Calculated properties

Cu4 supported on Si(100)-2×1 saturated with NH2 and H (one of each per dimer, all NH2 on the same side of the row), lowest form found, unreacted with the surface | r2SCAN+rVV10 (remark: this method missed its lab check; an atom lies within the surface; includes a change of depth between the clusters; rests on an intact structure that is metastable against reacting with the surface) | fragmentation energy, N → 2 + 2 atoms, both fragments adsorbed 0.88 eV